a single B adatom on Ag(100) was studied in r²SCAN+rVV10 (remark: the saddle lies beneath the surface), where its distance to the nearest Ag atom (at the easiest hop's saddle) equals 2.10 Å, its height above the clean surface's outermost atom (at the easiest hop's saddle) equals -0.37 Å, its Bader charge (at the easiest hop's saddle) equals -0.04 e and its magnitude of its Hirshfeld spin moment (at the easiest hop's saddle) equals 0.00 μB.